First-principles data

TiO₂(001) (anatase, hydroxylated, terminal OH at 4.7 nm⁻²), C atom (in C5H9N2, which has no bond to the surface; bonded to H and 2 N) of reacted 1,3-dimethylimidazol-2-ylidene (turned into C5H9N2 (with H from the slab, with no bond to the surface)), coverage 0.78 per nm²; HSE06 ΔSCF on r²SCAN+rVV10 geometries (remark: the real surface's full reconstruction is left out; other products may be lower); binding energy Eb of the carbon 1s level with respect to the vacuum level of the surface without adsorbates (calibrated to one measured line) 293.61 eV
bare monoclinic HfO2(001), C atom (bonded to 2 H and C, and to Hf of the surface) of intact adsorbed C2H4, coverage 0.95 per nm²; PBEsol ΔSCF on r²SCAN+rVV10 geometries (remark: its lab check passed, but had no case like this; the surface is metastable, as it has a lower form; a bond of the surface opens); binding energy Eb of the carbon 1s level with respect to the vacuum level of the surface without adsorbates (calibrated to one measured line) 288.82 eV
non-crystalline SiO₂ carrying 4.1 fluorine atoms per nm² of surface, C atom (bonded to 3 H and N; one of 2 alike) of intact adsorbed HNMe2, coverage 0.69 per nm²; PBEsol ΔSCF on r²SCAN+rVV10 geometries (remark: its lab check passed, but had no case like this; one small patch, and a learned potential made the glass; the surface is metastable, as it has a lower form); binding energy Eb of the carbon 1s level with respect to the vacuum level of the surface without adsorbates (calibrated to one measured line) 292.28 eV